N12 gives the Cs_{Ba} defect in BaRhIrSn2 (space group I-4m2, #119) (1/5 substitution) an electronic DOS in a window of about ±0.4 eV centered on the Fermi energy of 0.441 states/eV per atom.